Computed values

Task: estimate the PBEsol result for RuCuAg in #156.
Answer: mean ρ_0 × λ over crystal directions 6.679 10⁻¹⁶ Ω m², basal-plane ρλ 5.708 10⁻¹⁶ Ω m², ρλ figure of merit for c-axis transport 10.12 10⁻¹⁶ Ω m², ν (Hill average) 0.354, polycrystalline P-wave velocity 5.030 km s⁻¹ and speed of sound (shear waves, polycrystal) 2.389 km s⁻¹

Q: What does r2SCAN give for TiTaW2 in P4/mmm?
A: The mean ρ_0 × λ over crystal directions is 4.797 10⁻¹⁶ Ω m², the basal-plane ρλ is 4.887 10⁻¹⁶ Ω m², the ρλ figure of merit for c-axis transport is 4.626 10⁻¹⁶ Ω m², the ν (Hill average) is 0.370, the polycrystalline P-wave velocity is 4.569 km s⁻¹ and the speed of sound (shear waves, polycrystal) is 2.075 km s⁻¹.

Task: estimate the PBEsol result for NbCo2Cu in P4/mmm.
Answer: mean ρ_0 × λ over crystal directions 19.60 10⁻¹⁶ Ω m², basal-plane ρλ 19.88 10⁻¹⁶ Ω m², ρλ figure of merit for c-axis transport 19.06 10⁻¹⁶ Ω m² and ν (Hill average) 0.364

Task: estimate the PBEsol result for AlCuRhTi in #99.
Answer: mean ρ_0 × λ over crystal directions 10.61 10⁻¹⁶ Ω m², basal-plane ρλ 9.869 10⁻¹⁶ Ω m², ρλ figure of merit for c-axis transport 12.47 10⁻¹⁶ Ω m², ν (Hill average) 0.318, polycrystalline P-wave velocity 5.985 km s⁻¹ and speed of sound (shear waves, polycrystal) 3.093 km s⁻¹

Task: estimate the r2SCAN result for IrRu2Nb in #123.
Answer: mean ρ_0 × λ over crystal directions 5.704 10⁻¹⁶ Ω m², basal-plane ρλ 5.790 10⁻¹⁶ Ω m², ρλ figure of merit for c-axis transport 5.540 10⁻¹⁶ Ω m², ν (Hill average) 0.278, polycrystalline P-wave velocity 6.118 km s⁻¹ and speed of sound (shear waves, polycrystal) 3.395 km s⁻¹

Task: estimate the r2SCAN result for ZrMoSi2 in R-3m (on the lattice of ZrTaSi2).
Answer: mean ρ_0 × λ over crystal directions 17.25 10⁻¹⁶ Ω m², basal-plane ρλ 13.59 10⁻¹⁶ Ω m², ρλ figure of merit for c-axis transport 37.30 10⁻¹⁶ Ω m², ν (Hill average) 0.320, polycrystalline P-wave velocity 5.797 km s⁻¹ and speed of sound (shear waves, polycrystal) 2.980 km s⁻¹

Q: What does r2SCAN give for AlCo2Nb in #123?
A: The mean ρ_0 × λ over crystal directions is 8.140 10⁻¹⁶ Ω m², the basal-plane ρλ is 7.739 10⁻¹⁶ Ω m², the ρλ figure of merit for c-axis transport is 9.079 10⁻¹⁶ Ω m², the ν (Hill average) is 0.290, the polycrystalline P-wave velocity is 6.641 km s⁻¹ and the speed of sound (shear waves, polycrystal) is 3.613 km s⁻¹.

Q: What does PBEsol give for Mo2CSi in #187?
A: The mean ρ_0 × λ over crystal directions is 14.50 10⁻¹⁶ Ω m², the basal-plane ρλ is 17.59 10⁻¹⁶ Ω m², the ρλ figure of merit for c-axis transport is 10.74 10⁻¹⁶ Ω m², the ν (Hill average) is 0.255, the polycrystalline P-wave velocity is 7.897 km s⁻¹ and the speed of sound (shear waves, polycrystal) is 4.527 km s⁻¹.